ScAg2Zn [Cmcm] by PET-OMat-S (machine-learned potential) (remark: without LO-TO splitting) -> ω_max(Γ) 204 cm^-1